DFT results

With GGA-PBE, we obtain for Sr2ZrSnO6 in P4/m a computed bandgap of 2.76 eV.

With GGA-PBEsol, we obtain for TiSiN₂O in Cc a harmonic mean of the directional hole effective masses of 1.911 m_0.

With PBE+D3(BJ), we obtain for the In₂Al₃P₂As₃(11-20) surface in R3m (t_film = 8.1 Å) a CBM depth below vacuum of 3.99 eV.

Calculations on Si_{Al} (next to 1 Cu and 3 Ru) in RuCuAl₄ in R-3m (1 out of 16) with GGA-PBEsol (remark: doubtful: the average over energy may be far from the value at the Fermi level itself, and can even change the other way) yield a DOS within ~0.4 eV of EF of 0.376 states/eV per atom.

Calculations on Fe₃CoPdNi in Amm2 with GGA-PBEsol yield a mean atomic volume of 11.6 Å³ per atom.

With LDA, we obtain for a two-dimensional crystal of ordered GaTe₀.₅Se₀.₅ in P-3m1 (2 layers thick) a CBM depth below vacuum of 3.99 eV.

With GGA-PBE, we obtain for Al substituting for Si (site 3 of 4) in SnSi7 in P-4m2 (1 in 28) a computed largest eigenvalue gap in the neighborhood of the Fermi level of 0.324 eV and a computed E_LUMO − E_HOMO of 0.000 eV.

With GGA-PBE, we obtain for CoP in Pnma a DOS within ~0.2 eV of EF of 0.496 states/eV per atom.

With r²SCAN, we obtain for InGa₅As₆ in P3m1 a lattice constant a of 4.044 Å and a c-axis lattice parameter of 20.06 Å.

With GGA-PBEsol, we obtain for ordered AlAs₀.₂₅Sb₀.₇₅ in P-43m (remark: doubtful) a relative permittivity εr (electronic contribution, averaged over directions) of 11.55 and a directionally averaged long-wavelength refractive index of 3.398.

With GGA-PBEsol, we obtain for Mg₆SeTe₅ in P-3m1 a mean atomic volume of 24.8 Å³ per atom.

With PET-MAD-S 1.6 (machine-learned potential), we obtain for Ga_{Li} in LiZn₃ in P6₃/mmc (1 out of 6) a substitution energy of 0.84 eV.

With r²SCAN, we obtain for Al_{Mg} in CuMg in Pm-3m (1 out of 16) a lattice constant a of 3.105 Å, an avg. dopant–NN distance (8 neighbors) of 2.588 Å and a per-atom volume change ΔV/V0 of -1.112 %.

Calculations on neutral V_{Bi} in rock-salt YBi in Fm-3m (supercell of 32 atoms, under yttrium-rich conditions) with GGA-PBE (remark: doubtful) yield an E_form of 1.03 eV.

Calculations on the ordered W₀.₅Mo₀.₅N(100) surface in Imm2 (t_film = 5.7 Å) with GGA-PBEsol (remark: doubtful) yield a DOS within ~0.2 eV of EF of 0.387 states/eV per atom.

Calculations on a two-dimensional crystal of ordered SnS₁.₄Se₀.₆ in Cm (1-layer-thick film) with PBE+D3(BJ) yield a computed minimum direct band gap of 0.961 eV.